DFT results

distorted, bare (100) slab of cubic TaN, surface Ta atom (bonded to H and 5 N; 0.5 Å below the adsorbate-free surface's top heavy atom) beside reacted EtCOOH (split into C3H5O2 (on Ta) and H (on Ta)), coverage 0.65 per nm²
functional: RPBE ΔSCF on r2SCAN+rVV10 geometries
remark: its lab check passed, but had no case like this; the thin slab distorts; the surface is metastable, as it has a lower form; the slab is probably too thin, so it may be 0.4 eV off; its calibration, in a metal, may not carry over; other products may be lower
Ta 4f7/2 binding energy (referenced to the Fermi level, calibrated to one measured line): 23.65 eV

adsorbate-free Ta(110), surface Ta atom (bonded to H and 10 Ta; level with the adsorbate-free surface's top heavy atom; one of 2 alike) beside reacted EtSH (split into C2H5S (on Ta) and H (on Ta)), coverage 0.81 per nm²
functional: RPBE ΔSCF on r2SCAN+rVV10 geometries
remark: its lab check passed, but had no case like this; other products may be lower
Ta 4f7/2 binding energy (referenced to the Fermi level, calibrated to one measured line): 22.01 eV
Ta 4f7/2 BE shift from the substrate signal: 0.44 eV